{"compound": "amorphous form of InGaZnO4", "system": "Zn atom (bonded to 5 O; 3.02 Å from the defect) at an O vacancy holding one H (charge +1; as H on metal; the missing O was bonded to 3 In and 1 Zn; nearest metals Zn at 1.8 Å, In at 2.2 Å, In at 2.3 Å, In at 2.5 Å and Zn at 3.0 Å)", "method": "HSE06 on r2SCAN geometries", "remark": "such values missed their lab check; a learned potential made the glass", "⁶⁷Zn C_Q [MHz]": 17.7}